Computed values

When TlLuSe2 (R-3m) is calculated with HSEsol, the volume per atom is 27 A^3/atom.